DFT results

With PBEsol, we obtain for a (110) film of AuInSn2 (ca. 7 Å thick, in the ordered crystal's own setting, outermost In sites occupied by Ag) (remark: doubtful) a density of states within about 0.2 eV of the Fermi level of 0.483 states/eV per atom.
With r²SCAN, we obtain for the (111) surface of YPb3 (space group Pm-3m, no. 221) (8.5 Å slab) a surface energy of 0.4 J/m2.
Calculations on the (11-20) surface of ordered In0.5Ga0.5As (space group P3m1, no. 156) (8.3 Å slab) with PBEsol yield an electron affinity of 3.9 eV.
Calculations on LiTaO3 (lithium metatantalate) (space group C2/m, no. 12) with r²SCAN (remark: doubtful: it includes the strain energy of another functional's geometry) yield an energy of formation of -2.9 eV/atom. Experiment gives LiTaO3 (hexagonal, R3c) a formation enthalpy of -1419.2 kJ/mol (298 K).